With r2SCAN+rVV10, we obtain for Ca2SnP (Cmcm) an elastic constant (C44) of 25.5 GPa, an elastic constant (C55) of 15.0 GPa and an elastic constant (C66) of 16.8 GPa.

With r2SCAN+rVV10, we obtain for triclinic C22H22O4 (P-1) an elastic constant (C45) of 1.9 GPa, an elastic constant (C46) of 1.1 GPa and an elastic constant (C56) of -0.4 GPa.

Calculations on Ag2Au8In (C2/m) with r²SCAN yield an elastic constant (C44) of 21.5 GPa, an elastic constant (C55) of 25.5 GPa, an elastic constant (C66) of 16.1 GPa, an elastic constant (C15) of 11.9 GPa, an elastic constant (C25) of -8.9 GPa and an elastic constant (C35) of 7.3 GPa.

With r²SCAN, we obtain for tetragonal NdCoGe (P4/nmm) an elastic constant (C11) of 158 GPa, an elastic constant (C12) of 23.7 GPa, an elastic constant (C13) of 49.9 GPa, an elastic constant (C33) of 122 GPa, an elastic constant (C44) of 32.1 GPa and an elastic constant (C66) of 67.7 GPa.

With r²SCAN, we obtain for tetragonal GdVO4 (P4/nbm) an elastic constant (C11) of 209 GPa, an elastic constant (C12) of 99.3 GPa, an elastic constant (C13) of 116 GPa, an elastic constant (C33) of 268 GPa, an elastic constant (C44) of 72.5 GPa and an elastic constant (C66) of 54.8 GPa.

With r²SCAN, we obtain for TiNb5Mn6 (Immm) an elastic constant (C44) of 75.8 GPa, an elastic constant (C55) of 167 GPa and an elastic constant (C66) of 75.3 GPa.

With r²SCAN, we obtain for Cs3HSe2O8 (C2/m) an elastic constant (C11) of 34.4 GPa, an elastic constant (C12) of 16.4 GPa, an elastic constant (C13) of 15.0 GPa, an elastic constant (C22) of 42.6 GPa, an elastic constant (C23) of 14.8 GPa and an elastic constant (C33) of 32.0 GPa.

With r²SCAN, we obtain for monoclinic BaH4I2O10·2H2O (C2/c) an elastic constant (C46) of 1.4 GPa.

With r2SCAN+U, we obtain for monoclinic SrFe2(SeO3)4 (P2/m) an elastic constant (C46) of -2.4 GPa.

Calculations on V5Fe6Ni (Immm) with r²SCAN yield an elastic constant (C11) of 255 GPa, an elastic constant (C12) of 102 GPa, an elastic constant (C13) of 46.8 GPa, an elastic constant (C22) of 222 GPa, an elastic constant (C23) of 96.7 GPa and an elastic constant (C33) of 261 GPa.

With r2SCAN+rVV10, we obtain for monoclinic BaSnS2 (P21/c) an elastic constant (C44) of 12.6 GPa, an elastic constant (C55) of 14.2 GPa, an elastic constant (C66) of 14.0 GPa, an elastic constant (C15) of -2.6 GPa, an elastic constant (C25) of -2.5 GPa and an elastic constant (C35) of -12.5 GPa.

With r²SCAN, we obtain for monoclinic LiCa2SiN3 (P21/c) an elastic constant (C46) of -9.6 GPa.

With r2SCAN+rVV10, we obtain for orthorhombic CaLaCuSe3 (Cmcm) an elastic constant (C44) of 8.8 GPa, an elastic constant (C55) of 29.2 GPa and an elastic constant (C66) of 30.8 GPa.

With r²SCAN, we obtain for BaCu2GeS4 (P3121) an elastic constant (C11) of 107 GPa, an elastic constant (C12) of 38.6 GPa, an elastic constant (C13) of 42.1 GPa, an elastic constant (C33) of 109 GPa, an elastic constant (C44) of 34.0 GPa and an elastic constant (C14) of 0.2 GPa.

With r2SCAN+rVV10, we obtain for monoclinic C6H18I4N2Pb (P21/c) an elastic constant (C11) of 23.5 GPa, an elastic constant (C12) of 6.3 GPa, an elastic constant (C13) of 12.0 GPa, an elastic constant (C22) of 23.1 GPa, an elastic constant (C23) of 13.7 GPa and an elastic constant (C33) of 27.4 GPa.

Calculations on rhombohedral Sc4CuAgGa2 (R-3m) with r²SCAN yield an elastic constant (C11) of 164 GPa, an elastic constant (C12) of 59.5 GPa, an elastic constant (C13) of 48.2 GPa, an elastic constant (C33) of 173 GPa, an elastic constant (C44) of 42.3 GPa and an elastic constant (C14) of -14.0 GPa.

Calculations on Ba2AlBiAs (P21/m) with r2SCAN+rVV10 yield an elastic constant (C11) of 43.7 GPa, an elastic constant (C12) of 10.8 GPa, an elastic constant (C13) of 19.8 GPa, an elastic constant (C22) of 39.1 GPa, an elastic constant (C23) of 22.1 GPa and an elastic constant (C33) of 50.5 GPa.

Calculations on Ag2Ru2O7 (C2/m) with r²SCAN yield an elastic constant (C11) of 212 GPa, an elastic constant (C12) of 57.6 GPa, an elastic constant (C13) of 74.9 GPa, an elastic constant (C22) of 57.3 GPa, an elastic constant (C23) of 55.2 GPa and an elastic constant (C33) of 76.7 GPa.

With r2SCAN+rVV10, we obtain for C14H13NO3S (P-1) an elastic constant (C11) of 20.9 GPa, an elastic constant (C12) of 3.9 GPa, an elastic constant (C13) of 9.3 GPa, an elastic constant (C22) of 30.3 GPa, an elastic constant (C23) of 7.2 GPa and an elastic constant (C33) of 24.7 GPa.

With r2SCAN+rVV10, we obtain for K3BS3 (P21/c) an elastic constant (C11) of 33.0 GPa, an elastic constant (C12) of 19.6 GPa, an elastic constant (C13) of 11.3 GPa, an elastic constant (C22) of 45.6 GPa, an elastic constant (C23) of 13.2 GPa and an elastic constant (C33) of 35.3 GPa.

With r²SCAN, we obtain for tetragonal Zr2InSb2 (P4/mbm) (remark: elastically unstable) an elastic constant (C11) of 56.7 GPa, an elastic constant (C12) of 158 GPa, an elastic constant (C13) of 55.8 GPa, an elastic constant (C33) of 158 GPa, an elastic constant (C44) of 52.4 GPa and an elastic constant (C66) of 19.6 GPa.

With r²SCAN, we obtain for cubic HfZn22 (Fd-3m) an elastic constant (C11) of 159 GPa, an elastic constant (C12) of 66.9 GPa and an elastic constant (C44) of 57.6 GPa.

Calculations on Ta4BTe5 (C2/m) with r²SCAN yield an elastic constant (C44) of 44.9 GPa, an elastic constant (C55) of 37.1 GPa, an elastic constant (C66) of 46.2 GPa, an elastic constant (C15) of -1.7 GPa, an elastic constant (C25) of -11.9 GPa and an elastic constant (C35) of -15.6 GPa.

With r²SCAN, we obtain for orthorhombic TiFe2B4 (Immm) an elastic constant (C11) of 578 GPa, an elastic constant (C12) of 106 GPa, an elastic constant (C13) of 71.2 GPa, an elastic constant (C22) of 365 GPa, an elastic constant (C23) of 71.0 GPa and an elastic constant (C33) of 533 GPa.